clean C54 TiSi2(001) surface, C atom (bonded to O and W; C-O 1.15 Å, C-W 2.01 Å; one of 2 alike) of intact adsorbed W(CO)6, adsorbed at a surface density of 0.64 × 10¹⁴ per cm² by r2SCAN+rVV10 (remark: the thin slab distorts; the surface is metastable, as it has a lower form; at best metastable, as a reacted form is lower) → vertical distance above the highest heavy atom of the adsorbate-free surface 3.7 angstrom
amorphous In-Ga-Zn-O (In:Ga:Zn = 4:2:3), In atom (bonded to 6 O; 2.91 Å from the defect) at interstitial H (charge +1; as a hydroxyl; nearest metals Zn at 2.3 Å, Zn at 2.4 Å, Zn at 2.8 Å, In at 2.9 Å and Zn at 2.9 Å) by DFT-r2SCAN (remark: such values missed their lab check, which had only other elements; a learned potential made the glass) → C_Q(¹¹⁵In) -261 MHz, EFG asymmetry parameter η 0.37
amorphous InGaZnO4, In atom (bonded to 6 O; to 5 O without the defect; 3.35 Å from the defect) at an O vacancy (charge +2; the missing O was bonded to 3 In and 1 Zn; nearest metals Zn at 1.7 Å, In at 2.2 Å, In at 2.3 Å, Ga at 3.1 Å and Ga at 3.3 Å) by DFT-r2SCAN (remark: not checked against measurements; a learned potential made the glass; includes a lasting rearrangement of the glass; without the cell's charged background, about 0.2 eV higher per unit of positive charge; with the core hole its sign may differ) → initial-state In 1s core-level shift (CLS) from the mean In binding energy in the defect-free film -0.54 eV, In 1s binding energy shift in the initial-state approximation, relative to the same atom without the defect -0.68 eV
diamond cubic silicon (Fd-3m), vacancy-antimony pair (V_Si–Sb_Si), net magnetization 1 μB (q = 0), 0 μB (q = -1), metastable geometry for q = 0 by HISS (remark: the spin is unsure; may be a broken-symmetry spin state; it has rearranged away from the named sites; a lower electronic state was found; other motions may carry the capture; the carrier moves to other atoms on the way, and a lower barrier may exist; one vibration describes it poorly; the carrier changes its orbital on the way; such barriers missed their lab check, and real ones can be far lower) → Marcus barrier for hole capture in charge state -1 0.22 eV
the second transition state in the aqueous cleavage of the B-O bond of B(OH)2-OSi(OH)3 (a cluster model of borosilicate glass) by two HF, 3 further explicit waters, etchant at 1 mol/L, its parts already together, associative path; at this point: H transfer by B3LYP-D4/C-PCM → B–O distance to the leaving group 1.496 angstrom, imaginary-mode frequency ν_i (magnitude) 478 cm-1
the gas-phase dissociative electron attachment e⁻ + GeCl(NH2) → GeCl⁻ + NH2 by CCSD(T)//ωB97X-D3(BJ) (remark: not checked against measurements) → thermochemical threshold at 0 K 2.49 eV
monoclinic (P21/c) HfO2 with Sr on 6.25% of the cation sites and compensating vacancies on 3.12% of the O sites, clamped to the polar phase's (111) plane at 0% biaxial strain, in its own lowest orientation, one quasi-random Hf30Sr2O62 cell by r2SCAN+rVV10 (remark: the monoclinic phase is strongly distorted) → average transverse effective charge Z*_T of Sr 2.61 e, average transverse effective charge Z*_T of Hf 5.12 e, average transverse effective charge Z*_T of O -2.56 e
wurtzite Al0.67Sc0.33N(0001) capacitor with Ru(0001) electrodes under short-circuit boundary conditions, film thickness 8 cation layers, ordered zigzag chains of the minor cation, hcp Ru constrained to the film's in-plane lattice, abrupt junctions, one domain by HSE06 band edges on the r2SCAN+rVV10 line-up (remark: this method missed its lab check) → n-type SBH (polarization away from the interface) 1.79 eV, electron SBH at the interface on the head side of the polarization vector 2.08 eV, φ_Bp at the interface where P points from the electrode into the film 2.46 eV, Φ_p (P pointing toward the interface) 2.17 eV
hydroxylated m-HfO2(-111) with terminal and bridging OH coverages of 2.3 and 2.3 nm⁻², C atom (in C4H10O3P; bonded to 2 H and 2 C; one of 2 alike) of reacted BuPO3H2 (split into C4H10O3P (on Hf) and H (on O)), adsorbed at a surface density of 0.76 × 10¹⁴ per cm² by r2SCAN+rVV10 (remark: other products may be lower) → C–H bond length 1.10 angstrom, C–C bond length 1.52 angstrom, vertical distance above the highest heavy atom of the adsorbate-free surface 3.7 angstrom
Hf0.5Zr0.5O2 in the monoclinic P21/c phase with cation-site fractions of 6.25% Y and 3.12% Ti and a compensating O-site vacancy fraction of 1.56%, zero stress, one Zr15Hf14Y2TiO63 special quasirandom structure (SQS) by HSE06 on r2SCAN+rVV10 geometries (remark: not checked against measurements) → relative energy with respect to the ferroelectric Pca2_1 phase -61.3 meV per formula unit
aqueous conversion of [Fe(C3H4N2)(OH)(H2O)4]⁺ (octahedral, quintet, ligand bound by 1 ring N, protonated at ring N) to [Fe(C3H4N2)(OH)(H2O)3]⁺ (trigonal bipyramidal, quintet, ligand bound by 1 ring N, protonated at ring N), balanced by liquid water; ligand, in any protonation state: pyrazole by r2SCAN-D4/SMD//B3LYP-D4 with no outer waters (remark: not checked against measurements) → standard Gibbs free energy change at 25 °C 5.5 kJ mol⁻¹
reaction MoH2Cp2* → MoH2(cyclo[CCHCHCHCH])(Cp)* + H* on Mo(110) precovered with 1.1 (Cp) per nm², surface cell area 1.75 nm² by rev-vdW-DF2 (remark: this method missed its lab check on clean surfaces' barriers; it may split as it lands) → activation energy (E_a) relative to the adsorbed reactant state 0.95 eV